Simulation summary

Task: estimate the r2SCAN+rVV10 result for SrLiSb [Pnma] (at T = 600 K).
Answer: 100 × F_cubic/F_harmonic at classical thermal displacements 26, percent of heat-carrying phonon scattering due to four-phonon processes 28 and coherence contribution to lattice thermal conductivity in percent 10

Task: estimate the r2SCAN result for Cu₂Ba₂O₅ [Pna2₁] (at T = 300 K).
Answer: a-axis phonon thermal conductivity κ_ph 2.1 W/(m K), κ_L,b 2.6 W/(m K) and lattice thermal conductivity along the c axis 2.4 W/(m K)

Task: estimate the r2SCAN + SOC result for conduction-band electrons in Sn₃In₂S₇ [P2₁/m] (remark: The undoped crystal's own electrons and holes change the coefficient by 10 μV/K or more up to 10¹⁸ per cm³ at 600 K and up to 10¹⁹ at 900 K, and the second set's often at heavier doping and lower temperature too. Those values hang on the gap, and on giving electrons and holes the same relaxation time. r2SCAN usually makes a gap too narrow. HSE06 gives these bands a gap of 1.02 eV).
Answer: Seebeck coefficient at 900 K and a carrier concentration of 1e+18 cm⁻³ -130 μV K⁻¹, Seebeck coefficient at 900 K and a carrier concentration of 1e+19 cm⁻³ -397 μV K⁻¹, Seebeck coefficient at 900 K and a carrier concentration of 1e+20 cm⁻³ -285 μV K⁻¹ and Seebeck coefficient at 900 K and a carrier concentration of 1e+21 cm⁻³ -102 μV K⁻¹

Q: What does r2SCAN + SOC give for conduction-band electrons in ordered PtTe₀.₅Se₁.₅ [C2/m] (remark: The undoped crystal's own electrons and holes change the coefficient by 10 μV/K or more up to 10¹⁹ per cm³ at 300 K, up to 10²⁰ at 600 K and up to 10²⁰ at 900 K, and the second set's often at heavier doping and lower temperature too. Those values hang on the gap, and on giving electrons and holes the same relaxation time. r2SCAN usually makes a gap too narrow. HSE06 gives these bands a gap of 0.30 eV)?
A: The Seebeck coefficient at 300 K and a carrier concentration of 1e+18 cm⁻³ is -75 μV K⁻¹, the Seebeck coefficient at 300 K and a carrier concentration of 1e+19 cm⁻³ is -152 μV K⁻¹, the Seebeck coefficient at 300 K and a carrier concentration of 1e+20 cm⁻³ is -135 μV K⁻¹ and the Seebeck coefficient at 300 K and a carrier concentration of 1e+21 cm⁻³ is -51 μV K⁻¹.